Calculated properties

compound	symmetry	case	method	result
SrLa2O4	Cmcm	Ba substituting for La, 12.5% Ba	TASK	total spin magnetic moment of the cell 1.002 μB
BeZnTe2	P3m1	-	MACE-MPA-0 (machine-learned potential)	B_0 54 GPa
PdPS	P2_13	neutral native P interstitial, 24-atom cell, chemical potentials of the pure elements	SevenNet-l3i5 (machine-learned potential)	formation enthalpy 1.7 eV
Hf6TiN7	I4/mmm	-	r²SCAN+D3(BJ)-ATM	density of states within about 0.4 eV of the Fermi energy 0.324 states/eV per atom